Computed values

compound, space group, system, lab value, functional, result
orthorhombic Sc3SbTe2, "Immm, no. 71", -, -, r2SCAN+rVV10, mass density 5.62 g/cm³; energy relative to competing phases 42 meV per atom; cohesive energy 4.68 eV per atom; electronic DOS g(EF) 0.62 per eV per atom
zircon-type bismuth vanadium tetraoxide, -, -, "density 6.25 g/cm³ (dreyerite, X-ray)", r2SCAN+rVV10, mass density 6.33 g/cm³; energy relative to competing phases 18 meV per atom; cohesive energy 5.30 eV per atom
hexagonal Mn5Si3, "P63/mcm, no. 193", -, density 6.01 g/cm³ (hexagonal), r2SCAN+rVV10, mass density 5.94 g/cm³; energy relative to competing phases -54 meV per atom; cohesive energy 4.37 eV per atom; electronic DOS g(EF) 0.38 per eV per atom
Ba3W2O9, R-3c, -, -, r²SCAN, mass density 7.35 g/cm³; energy relative to competing phases -2 meV per atom; cohesive energy 6.30 eV per atom
orthorhombic Y3Si5ON9, "Pbcm, no. 57", -, -, r²SCAN, mass density 4.26 g/cm³; energy relative to competing phases -26 meV per atom; cohesive energy 6.30 eV per atom
orthorhombic Nb4PTe4, "Pbam, no. 55", NM calculation, -, r2SCAN+rVV10, mass density 6.46 g/cm³; cohesive energy 5.24 eV per atom; electronic DOS g(EF) 0.302 per eV per atom
trigonal CuNb10N12 (copper niobium nitride), "P-31m, no. 162", -, -, r²SCAN, mass density 7.76 g/cm³; cohesive energy 6.60 eV per atom; electronic DOS g(EF) 0.412 per eV per atom
orthorhombic YGe3 (yttrium germanide), "Cmcm, no. 63", -, -, PBEsol, mass density 6.36 g/cm³; energy relative to competing phases -2 meV per atom; electronic DOS g(EF) 0.30 per eV per atom
Sn5W8O22, P63/m, -, -, r2SCAN+U, mass density 8.30 g/cm³; energy relative to competing phases 27 meV per atom
orthorhombic Fe-Rh-Ga compound Fe5RhGa6, "Cmmm, no. 65", -, -, r²SCAN, mass density 8.43 g/cm³; energy relative to competing phases 73 meV per atom; cohesive energy 3.98 eV per atom; electronic DOS g(EF) 0.33 per eV per atom
orthorhombic dimanganese silicate (Mn2SiO4), "Pnma, no. 62", -, density 4.1 g/cm³ (293 K), r2SCAN+U, mass density 4.12 g/cm³; energy relative to competing phases -30 meV per atom
orthorhombic Zr-Pd-Au compound Zr2Pd2Au, "Cmcm, no. 63", -, -, r²SCAN, mass density 10.74 g/cm³; energy relative to competing phases 37 meV per atom; cohesive energy 5.31 eV per atom; electronic DOS g(EF) 0.57 per eV per atom